Calculated properties

rev-vdW-DF2 gives F atom adsorbed on Rh(111) at a F precoverage of 9.9 nm⁻² (1.01 nm² cell) a nearest surface Rh distance from adsorbate F of 1.91 Å.